Si2N2O (Cmc21), (010) surface, 11.0 Å film / HSE06@PBE / electron affinity: 2.92 eV